First-principles data

| Crystal | Case | Method | Remark | Result |
|---|---|---|---|---|
| OH-terminated α-cristobalite SiO2(101), 4.9 single SiOH/nm² | reaction O-SiMe2(NMe2)* + H2O → O-SiMe(NMe2)(OH)* + CH4 (co-reactant's ligand exchange; following O-H* + SiMe2(NMe2)2 → O-SiMe2(NMe2)* + HNMe2; the grafted Si is bonded to one O of the surface), in-plane supercell area 1.63 nm² | transition-state theory on ωB97M-V//r2SCAN+rVV10 with a CCSD(T) cluster correction | r2SCAN+rVV10 missed its lab check on barriers; a higher saddle may lie on the way | log₁₀ of the rate of crossing the barrier from the gas, per free site, in s⁻¹, at p = 1 Torr and T = 100 °C -23.4; log₁₀ of the rate of crossing the barrier from the gas, per free site, in s⁻¹, at p = 1 Torr and T = 200 °C -18.1; log₁₀ of the rate of crossing the barrier from the gas, per free site, in s⁻¹, at p = 1 Torr and T = 300 °C -14.6; log₁₀ of the rate of crossing the barrier from the gas, per free site, in s⁻¹, at p = 1 Torr and T = 400 °C -12.1; log₁₀ of the first-order rate constant for reaction from the adsorbed state, in s⁻¹, at 100 °C -20.9; log₁₀ of the first-order rate constant for reaction from the adsorbed state, in s⁻¹, at 200 °C -13.8 |
| H-covered Si(110) | reaction SiH3CH3(g) + H* → SiH2CH3* + H2(g) (exchange with a surface group; the molecule's Si atom gives one of its own H atoms to the leaving group, and takes the surface's) at a surface Si atom, 1.25 nm² cell | transition-state theory on HSE06-D3(BJ)//r2SCAN+rVV10 | not checked against measurements; a lower path may exist | base-10 logarithm of the forward reaction rate (s⁻¹ per vacant site) for the gaseous reactant at 1 Torr and 400 °C -13.1; base-10 logarithm of the forward reaction rate (s⁻¹ per vacant site) for the gaseous reactant at 1 Torr and 600 °C -9.0; base-10 logarithm of the forward reaction rate (s⁻¹ per vacant site) for the gaseous reactant at 1 Torr and 800 °C -6.5; base-10 logarithm of the forward reaction rate (s⁻¹ per vacant site) for the gaseous reactant at 1 Torr and 1000 °C -4.6; log10 of the first-order rate constant in s⁻¹ for barrier crossing from the adsorbed state at 400 °C -5.3; log10 of the first-order rate constant in s⁻¹ for barrier crossing from the adsorbed state at 600 °C -1.0 |